Simulation summary

Formula  System  Theory  Remark  log₁₀ of the net reaction rate per surface site (s⁻¹) at 150 °C, side reactions ignored  log₁₀ of the net reaction rate per surface site (s⁻¹) at 250 °C, side reactions ignored  log₁₀ of the net reaction rate per surface site (s⁻¹) at 350 °C, side reactions ignored
methylated amorphous SiO2 with 2.8 Si-CH3/nm² and 1.4 OH/nm² (model of SiOCH)  reaction O-H* + RuCpEt(CO)2 → O-RuEt(CO)2* + CpH (RuCpEt(CO)2 = dicarbonyl(cyclopentadienyl)(ethyl)ruthenium) at a full inhibitor layer of (dimethylamino)trimethylsilane (bound by SiMe3(NMe2) + H* → SiC3H9* + C2H7N; 0.7 per nm²), supercell area 1.45 nm², p_gas = 10 Pa  transition-state theory on r2SCAN+rVV10  not checked against measurements; one patch of a glass that a learned potential made; the slab may have a lower form; with estimated vibrations  -15.6  -12.1  -10.0